Crystal & Symmetry & System & Functional & O p-orbital character of the VBM in the freestanding monolayer [%] & Monolayer VBM Si(s) fraction [%] & Si p-orbital character of the VBM in the freestanding monolayer [%] & Relative B-s weight at the conduction band edge of the isolated layer [%] & Proportion of boron p states at the bottom of the conduction band of a free-standing single layer [%] & Relative Cl-s weight at the conduction band edge of the isolated layer [%] \\
\hline
Si(BO3)Cl & Cc & orbitals: B Cl O Si & r2SCAN+rVV10 & 38 & 0.0 & 0.0 & 17 & 0.0 & 1 \\